Simulation summary

crystal  space group  case  method  remark  volume [Å³/atom]
Ca4 N4 S1 Se1  C2  -  r²SCAN  -  18
Ag1 Al2 Au1 Se4  I-4  -  r²SCAN+D3(BJ)  -  24
Ag2 Pb1 S3  Cmc2_1  -  MACE-MPA-0 (machine-learned potential)  -  26
F6 Pd1 Sr1  Fm-3m  biaxially strained by +2% in the (001) plane  LDA  -  20
Au4 In1 Pd1  P-1  -  SevenNet-l3i5 (machine-learned potential)  -  18
Au1 Ni2 Pt3  P4/mmm  -  LDA  doubtful  14
δ-Pd2Al3  -  biaxially strained by +2% in the (11-20) plane  SCAN  -  16
Be3 Cd3 Se4 Te2  P3m1  -  r²SCAN  -  25